We ran PBE on rock-salt SnS (Fm-3m) and found that its longitudinal wave speed cL in a polycrystal is 4.386 km s⁻¹, its S-wave velocity of the polycrystalline material is 2.498 km s⁻¹ and its Debye temperature ΘD from the average sound velocity is 283.0 K. When SnS (Pnma) is measured, the longitudinal speed of sound is 3715 m/s (ultrasonic pulse echo) and the transverse speed of sound is 1701 m/s (ultrasonic pulse echo). When SnS (phase not stated) is measured, the Debye temperature is 270 K (80 K).

We ran PBEsol on Zr₅C₂N₃ (R3̄m, #166) (on the lattice of Nb5C2N3) (remark: doubtful) and found that its electronic DOS in a window of about ±0.2 eV centered on the Fermi energy is 0.224 states/eV per atom.